Computed values

Si, Fe on a lattice site, charge -1, spin 5/2, about Td symmetry, nucleus: Fe with 4 Si at 2.39 Å, part of the defect and with the most spin by DFT-HSE06 -> Voronoi spin population of the atom 3.848 electrons, net s-electron spin within the atom's projector augmented-wave sphere 0.028 electrons, atomic p spin population ρ<sub>p</sub> (PAW sphere) 0.138 electrons, d-orbital spin population in the atom's PAW sphere 3.355 electrons